{"formula": "KMnRuO6", "sg": "P312, No. 149", "xc": "r²SCAN", "formation energy from the elements [eV per atom]": -1.39}
{"formula": "Fr3P2Cl9", "sg": "P-3m1, No. 164", "xc": "r2SCAN+rVV10", "formation energy from the elements [eV per atom]": -1.48}
{"formula": "KMnGa2(PO4)3·2H2O", "sg": "C2/c", "xc": "r2SCAN+U", "formation energy from the elements [eV per atom]": -2.14}
{"formula": "LiTbCu2P2", "sg": "P-3m1, No. 164", "xc": "r²SCAN", "formation energy from the elements [eV per atom]": -0.92}